Simulation summary

Formula & System & Method & Remark & Offset ΔQ of the potential energy curve minima for charge states 0 and -1 [amu^½ Å] & ΔR$_{max}$ between charge states 0 and -1 [Å] \\
\hline
m-HfO$_2$ & barium replacing hafnium (BaHf), total spin moment of 0 μB in the 0 charge state and 1 μB in the -1 charge state & r2SCAN & one charge is never the lowest (negative U) & 5.03 & 0.48 \\